Task: estimate the r2SCAN+rVV10 result for the reaction F* + MoOCl4 → MoOFCl4* (bound by one of its O in the place of that F) on amorphous Al2O3 with 7.2 F per nm² (1.11 nm² cell) (remark: one patch of a glass that a learned potential made; the slab has a lower form).
Answer: q_Bader of the reacting Al atom at the transition state 2.59 e, q_Bader of the reacting F atom at the transition state -0.75 e, q_Bader of the reacting Mo atom at the transition state 2.53 e and q_Bader of the reacting O atom at the transition state -1.03 e

Task: estimate the r2SCAN+rVV10 result for the ligand transfer F* + SiHCl(CH3)2 → Cl* + SiHF(CH3)2, which hands Cl to a top Al atom (originally bonded to 5 F) on fivefold-coordinated site on the α-AlF₃ (011̄2) surface (1.92 nm² cell).
Answer: q_Bader(Al, reacting atom) at the TS 2.64 e, q_Bader(F, reacting atom) at the TS -0.91 e, q_Bader(Si, reacting atom) at the TS 2.90 e and q_Bader(Cl, reacting atom) at the TS -0.75 e